According to CCSD(T)//PBE0-D3(BJ), the gas-phase reaction BHCl2 → BCl2 + H (remark: not checked against measurements) has a bond dissociation enthalpy at 298 K of 437.8 kJ/mol.

At the ωB97M-V//PBE0-D3(BJ) level, the gas-phase reaction TaCl(OiPr)4 → TaCl(OiPr)3 + OiPr (remark: not checked against measurements) shows a bond dissociation enthalpy at 298 K of 435.8 kJ/mol, a Gibbs energy of reaction at 298 K and 1 bar of 377 kJ/mol, a Gibbs energy of reaction at 500 K and 1 bar of 335 kJ/mol and a Gibbs energy of reaction at 700 K and 1 bar of 293 kJ/mol.